DFT results

* trigonal VScBr6 (P-31m, trigonal), Ti-for-Sc substitution, site fraction 1/6: rVV10 total spin magnetic moment of the cell 13 μB, largest on-site spin moment 1.887 μB
* tetragonal AlGaIn2N4 (I-4, tetragonal), neutral In vacancy (site 1 of 2), 32-atom supercell at +1.5% (001) epitaxial strain: GGA-PBEsol total spin magnetic moment of the cell 0.999 μB, largest on-site spin moment 0.165 μB
* tetragonal Al2SbAs (P-4m2, tetragonal), neutral As vacancy, 32-atom simulation cell: GGA-PBE (remark: doubtful) total spin magnetic moment of the cell 0.410 μB, largest on-site spin moment 0.015 μB
* Ga2SeS, neutral Ga vacancy (next to 1 Ga and 3 Se) in a sheet, 36-atom simulation cell: GGA-PBE (remark: doubtful) total spin magnetic moment of the cell 1 μB
* zincblende gallium(III) arsenide (F-43m, cubic), neutral Ga vacancy, 32-atom simulation cell: GGA-PBEsol (remark: doubtful: the moment doesn't fit the electron count, so bands are partly filled on this k-mesh) total spin magnetic moment of the cell 1.65 μB, largest on-site spin moment 0.085 μB
* tetragonal Bi2O2Se (bismuth oxyselenide) (I4/mmm, tetragonal), Ti-for-Bi substitution, site fraction 1/10: GGA-PBE (remark: doubtful) total spin magnetic moment of the cell 0.927 μB
* Sn2SSe (Pmn21), Al substituting for Sn (next to 3 Se), 12.5% Al: rVV10 total spin magnetic moment of the cell 1 μB, largest on-site spin moment 0.189 μB
* CdCl2-type NiCl2 (R-3m), Se substituting for Cl, under -2% of biaxial strain in the (0001) plane, 7.14% Se: optB88-vdW total spin magnetic moment of the cell 13 μB, largest on-site spin moment 1.418 μB
* monoclinic GaIn2As3 (Cm, monoclinic), neutral In vacancy, 30-atom simulation cell: GGA-PBEsol (remark: doubtful) total spin magnetic moment of the cell 0.235 μB, largest on-site spin moment 0.040 μB
* cubic Al4ZnMgO8 (F-43m, cubic), neutral Al vacancy, 28-atom simulation cell: PBE+D3 total spin magnetic moment of the cell 3 μB, largest on-site spin moment 0.401 μB
* cubic CrKRbCsF6 (F-43m, cubic), neutral Rb vacancy, 40-atom simulation cell: r²SCAN total spin magnetic moment of the cell 11 μB, largest on-site spin moment 2.632 μB
* β-indium monoselenide (P63/mmc, hexagonal), Zn-for-In substitution, site fraction 1/16: LDA (remark: doubtful) total spin magnetic moment of the cell 0.000 μB, largest on-site spin moment 0.000 μB
* NaInO2 (R-3m), neutral Na vacancy, 28-atom cell: GGA-PBEsol total spin magnetic moment of the cell 1 μB, largest on-site spin moment 0.084 μB
* orthorhombic Li2S (lithium sulphide) (Immm, orthorhombic), Cl-for-S substitution, +3.6% biaxial strain in the (110) plane, 1/16 doping: GGA-PBE (remark: doubtful) total spin magnetic moment of the cell 0.106 μB, largest on-site spin moment 0.001 μB
* orthorhombic SnGeO4 (Pmn21, orthorhombic), neutral Ge vacancy, 24-atom simulation cell: PBE+D3 total spin magnetic moment of the cell 3.996 μB, largest on-site spin moment 0.446 μB
* hexagonal CdNaP (P63mc, hexagonal), neutral native P interstitial, 24-atom simulation cell: GGA-PBEsol (remark: doubtful: the moment doesn't fit the electron count, so bands are partly filled on this k-mesh) total spin magnetic moment of the cell 0.687 μB, largest on-site spin moment 0.075 μB